Computed values

1. SrZnOTe (space group P21, No. 4), In_Zn, site fraction 1/8: PBEsol energy of substitution 1.22 eV
2. In3SbTe6 (space group P21/m, No. 11), I_Te (site 1 of 6), site fraction 1/24: SCAN+rVV10 (remark: doubtful: it includes the strain energy of another functional's geometry) energy of substitution -0.04 eV
3. La5As4S (space group Fmmm), Al substituting for As (site 1 of 2), 1 in 12: r2SCAN energy of substitution 3.99 eV
4. Cu2ZnSnS4 (space group I-42m), Mo substituting for Zn, 1 in 5: HSE06 (remark: doubtful: it includes the strain energy of another functional's geometry) energy of substitution 2.98 eV
5. GaAl2PSb2 (space group P3m1, No. 156), In_Al (next to 4 Sb), site fraction 1/18: r2SCAN energy of substitution 0.32 eV
6. In5Al3As4Sb4 (space group R3m, No. 160), Te_Sb (site 4 of 4), site fraction 1/12: r2SCAN (remark: doubtful) energy of substitution 0.38 eV
7. Ti2Ga (space group I4/mmm), Si substituting for Ga, 1 in 9: MACE-MPA-0 (machine-learned potential) energy of substitution -0.48 eV
8. ramsdellite titania (space group Pnma, No. 62), Ir_Ti, site fraction 1/8: r2SCAN energy of substitution 8.05 eV
9. Ba4BiSe2 (space group I41/amd, No. 141), Zr_Ba, site fraction 1/16: TM (remark: doubtful: it includes the strain energy of another functional's geometry) energy of substitution 2.98 eV
10. Ag2HgSnSe4 (space group Pmn21, No. 31), Si_Sn, site fraction 1/4: MACE-MPA-0 (machine-learned potential) energy of substitution -0.14 eV
11. Pd3Se2 (space group R3, No. 146), P_Se, site fraction 1/14: r2SCAN energy of substitution -0.20 eV
12. W10GeSi5 (space group C2, No. 5), Al_Si (next to 2 Ge and 8 W), site fraction 1/10: r2SCAN energy of substitution 0.09 eV
13. In2GaP3 (space group P21), Pb substituting for In (site 2 of 2), 1 in 8: HSE06 (remark: doubtful: it includes the strain energy of another functional's geometry) energy of substitution 1.89 eV
14. GST124 (space group R3m, No. 160), Zn_Ge, site fraction 1/4: rev-vdW-DF2 (remark: doubtful: it includes the strain energy of another functional's geometry) energy of substitution -0.24 eV
15. Sc4HfTiO10 (space group Cm), Cd substituting for Sc (site 1 of 4), 1 in 12: PET-OMat-S (machine-learned potential) energy of substitution 7.26 eV
16. Cu2InGaTe4 (space group I-42m, No. 121), Si_Ga, site fraction 1/4: HSE06 (remark: doubtful: it includes the strain energy of another functional's geometry) energy of substitution 1.94 eV